Within PBE0-D3(BJ)/SMD//B3LYP-D4 with no outer waters, the aqueous conversion of [Cu(SO4)(H2O)3]⁻ (roughly tetrahedral, singlet, ligand bound by 1 sulfuryl O) to [Cu(SO4)(H2O)]⁻ (linear, singlet, ligand bound by 1 sulfuryl O) (balanced by liquid water; ligand, in any protonation state: sulfate) (remark: not checked against measurements) is found to have a standard-state Gibbs free energy change (25 °C) of -5.2 kJ mol⁻¹.